First-principles data

Q: What does GGA-PBEsol give for Ir2PtPd (No. 123)?
A: The volume per atom is 14.4 Å³ per atom.

Task: estimate the DFT-LDA result for VSTe (I212121).
Answer: ΔEf -0.31 eV atom⁻¹